DFT results

According to r²SCAN, a free-standing 1.75 nm thick (100) film of CoSi (P213) (32 atomic layers, both faces Co/Si-terminated and cut 0.87 Å above the next Co/Si layer, with 5.2 N atoms/nm² adsorbed in an ordered layer on the top face) (remark: magnetic here, unlike the bulk, perhaps spuriously) has an adsorbate height h_N measured from the film's topmost atom of 0.52 Å, a d_min(N_ads–Si) of 1.71 Å and a d_min(N_ads–Co) of 2.07 Å.
At the r²SCAN level, a free-standing 1.18 nm thick (111) film of Mo (Im-3m) (13 atomic layers, with 5.8 N atoms/nm² adsorbed in an ordered layer on the top face) shows an adsorbate height h_N measured from the film's topmost atom of 0.24 Å and a d_min(N_ads–Mo) of 1.96 Å.